Simulation summary

single Cu adatom on Cu(100) with 25% of the surface-layer atoms replaced by Ga by transition-state theory on PBEsol with r2SCAN+rVV10's prefactor (remark: not checked against measurements; the added element's arrangement is assumed; the prefactor is assumed, and may be tenfold off) -> rate per path of exchange with a surface atom (25 °C) 1300 s⁻¹, rate per path of exchange with a surface atom (100 °C) 100000 s⁻¹, rate per path of exchange with a surface atom (250 °C) 1.5e+07 s⁻¹, rate per path of exchange with a surface atom (400 °C) 2.4e+08 s⁻¹
tungsten adatom on ruthenium (10-10) by transition-state theory on RPBE with PBEsol's prefactor (remark: the same calculation in r2SCAN+rVV10 missed its lab check on barriers; the program warned about an electronic state; the slab's magnetism may be an artefact; the prefactor is assumed, and may be tenfold off) -> rate per path of exchange with a surface atom (25 °C) 9.4e-13 s⁻¹, rate per path of exchange with a surface atom (100 °C) 7.9e-08 s⁻¹, rate per path of exchange with a surface atom (250 °C) 0.032 s⁻¹, rate per path of exchange with a surface atom (400 °C) 42 s⁻¹